Simulation summary

In3 Pt12 Ti1 [P4/mmm], (112) surface; DFT-r2SCAN; surface energy: 1.79 J/m2
CuCd2GaSeS3 [Cm]; DFT-r2SCAN; density: 4.90 g/cm³; energy above competing phases: 40 meV/atom; cohesive energy: 3.24 eV/atom
low-temperature monoclinic BaBiO3 [P21/c]; DFT-r2SCAN; mean surface energy of the equilibrium shape: 0.683 J/m²; share of the equilibrium shape on its main form of face: 27 %; flatness of the equilibrium shape: 1.08; elongation of the equilibrium shape: 1.02; sphericity of the equilibrium shape: 0.95; formation energy of a 5 nm particle: -1.905 eV per atom
Al4 Ca1 Gd1 [F-43m]; DFT-r2SCAN; energy of formation: -0.45 eV/atom
ZnAlSbTe [Pmn21]; DFT-HSE06; calculated least direct gap: 2.11 eV; calculated band gap with spin-orbit coupling: 1.89 eV; density: 4.86 g/cm³; energy above competing phases: 11 meV/atom
Ga1 Lu2 Ni2 [Immm]; DFT-PBEsol; energy of formation: -0.61 eV/atom
Hf5 N1 Si3 [P63/mcm], (11-22) surface; DFT-r2SCAN (remark: on (11−22), O next to Hf, H to N); energy of H2O's fragments side by side in r2SCAN: -2.20 eV
Cl2 Er2 O5 Ra3 [I4/mmm], (001) surface; HSE06, with the vacuum from r²SCAN (remark: 4f levels left out); electron affinity by HSE06: 0.98 eV; ionisation energy by HSE06 at the most stable face: 6.24 eV
B8 Cu1 P8 Si15 [C2], (22-3) surface; DFT-r2SCAN; surface energy: 1.49 J/m2
ordered Hf2.5Zr0.5N2 [C2/m], (401) surface; DFT-r2SCAN; work function: 3.56 eV
ordered KBr0.2Cl0.8 [R-3m]; DFT-r2SCAN; bulk modulus: 18 GPa
C16 Nb8 Ta7 Tl1 [P-1], (001) surface; DFT-r2SCAN; work function: 3.91 eV